r2SCAN+rVV10 gives Im-3m Ta(111) on P-1 In4Sn3O12(001) (remark: this method failed a lab check: work of separation) a work of separation of 4.21 J/m². r2SCAN+rVV10 with HSE06 band edges gives an AlAs(111)A [F4̄3m]/CaZn₂As₂(0001) [P3̄m1] stack a valence offset (film less substrate) of -0.251 eV and a conduction offset (film less substrate) of 0.516 eV.